At the hybrid DFT (HSE06) level, a strontium-for-barium substitution in InOsBa2O6 (Fm-3m, #225) (1 in 8) (remark: not the ground state) shows a substitution energy of 0.16 eV. According to DFT (PBEsol), the neutral nickel self-interstitial in NiCsC2N2Cl (I4/mmm, #139) (28-atom cell) (remark: doubtful) has a calculated widest gap near the Fermi level of 0.202 eV.